{"compound": "tetragonal PrFe2C2", "space_group": "I4/mmm", "method": "PBEsol+SOC", "density of states within about 0.2 eV of the Fermi level [states/eV per atom]": 1.496, "largest spin moment on one atom [μB]": 1.756, "largest orbital moment on one atom, in size [μB]": 1.613}
{"compound": "tetragonal YCrRh6", "space_group": "P4/mmm", "method": "HSE06", "calculated band gap [eV]": 0.0}
{"compound": "trigonal PdCu2Te6", "space_group": "P-31m", "system": "+1% isotropic strain within the (0001) plane", "method": "LDA", "density of states within about 0.2 eV of the Fermi level [states/eV per atom]": 0.539}
{"compound": "triclinic ScGaV2O8", "space_group": "P-1", "method": "M05-2X", "calculated smallest direct gap [eV]": 7.029}